First-principles data

1. Al4B4N7As in Pm, no. 6: rVV10 average DOS within approximately ±0.4 eV of the Fermi level 0.060 states/eV per atom
2. Na5In3O4 in C2/m, no. 12: DFT-PBE average DOS within approximately ±0.4 eV of the Fermi level 0.231 states/eV per atom